Calculated properties

compound & system & functional & remark & highest harmonic LVM wavenumber of the defect in a rigid host [cm⁻¹] & net atomic charge of that F from Bader analysis [e] \\
\hline
O-site F dopant in low-density a-InGaZnO$_{4}$ (5.53 g/cc) & charge +1, as a fluoride ion, with F bonded to In at 2.12 Å, Ga at 2.17 Å, Zn at 2.19 Å & DFT-r2SCAN & a learned potential made the glass & 420 & -0.80 \\